crystal & symmetry & theory & result & measured \\
\hline
tetragonal LuMg$_2$ & P4/nmm, #129 & r²SCAN & ρ$_{calc}$ 5.00 g cm⁻³; decomposition energy ΔE$_d$ (compound minus competing phases) 17 meV per atom; cohesive energy 2.62 eV atom⁻¹; electronic density of states at the Fermi level N(E$_F$) 0.46 per eV per atom & - \\
tetragonal ScGa(PO$_4$)$_2$ & I-4m2, #119 & r²SCAN & ρ$_{calc}$ 4.22 g cm⁻³; decomposition energy ΔE$_d$ (compound minus competing phases) 118 meV per atom; cohesive energy 5.65 eV atom⁻¹ & - \\
tetragonal NdNiRuGe$_2$ & P4/nmm, #129 & r²SCAN & ρ$_{calc}$ 8.65 g cm⁻³; decomposition energy ΔE$_d$ (compound minus competing phases) 21 meV per atom; electronic density of states at the Fermi level N(E$_F$) 0.58 per eV per atom & - \\
hexagonal BaCuAu & P-6m2, #187 & GGA-PBE & ρ$_{calc}$ 8.12 g cm⁻³; decomposition energy ΔE$_d$ (compound minus competing phases) 43 meV per atom; cohesive energy 3.27 eV atom⁻¹; electronic density of states at the Fermi level N(E$_F$) 0.35 per eV per atom & - \\
hexagonal LiBaRh$_4$ & P-6m2, #187 & r²SCAN & ρ$_{calc}$ 8.68 g cm⁻³; decomposition energy ΔE$_d$ (compound minus competing phases) 84 meV per atom; cohesive energy 4.31 eV atom⁻¹; electronic density of states at the Fermi level N(E$_F$) 0.84 per eV per atom & - \\
Hf2Cd & I4/mmm & r²SCAN+rVV10 & ρ$_{calc}$ 12.21 g cm⁻³; decomposition energy ΔE$_d$ (compound minus competing phases) -32 meV per atom; cohesive energy 5.00 eV atom⁻¹; electronic density of states at the Fermi level N(E$_F$) 0.55 per eV per atom & - \\
H2O & Pn-3m & r²SCAN & ρ$_{calc}$ 2.45 g cm⁻³; decomposition energy ΔE$_d$ (compound minus competing phases) 305 meV per atom; cohesive energy 3.24 eV atom⁻¹ & H2O (hexagonal, P63/mmc): cohesive energy 3.3365 eV per atom (0 K); H2O (ice Ih (hexagonal), P63/mmc): density 0.92 g/cm³ \\
orthorhombic CsLiSO$_4$ & Pnma, #62 & r²SCAN & ρ$_{calc}$ 3.47 g cm⁻³; decomposition energy ΔE$_d$ (compound minus competing phases) -16 meV per atom; cohesive energy 4.43 eV atom⁻¹ & - \\
tetragonal SrAl$_2$S$_4$ & I4/m, #87 & r²SCAN & ρ$_{calc}$ 2.60 g cm⁻³; decomposition energy ΔE$_d$ (compound minus competing phases) 92 meV per atom; cohesive energy 4.58 eV atom⁻¹ & - \\
rhombohedral Ag$_3$SBr & R3, #146 & r²SCAN & ρ$_{calc}$ 6.46 g cm⁻³; decomposition energy ΔE$_d$ (compound minus competing phases) 13 meV per atom; cohesive energy 2.82 eV atom⁻¹ & - \\
SbPO4 & P21/m & BEEF-vdW & ρ$_{calc}$ 4.00 g cm⁻³ & density 4.45 g/cm³ (X-ray density) \\
monoclinic CoRh$_3$O$_6$ & P2$_1$, #4 & r²SCAN & ρ$_{calc}$ 7.97 g cm⁻³; decomposition energy ΔE$_d$ (compound minus competing phases) 40 meV per atom; cohesive energy 4.78 eV atom⁻¹ & - \\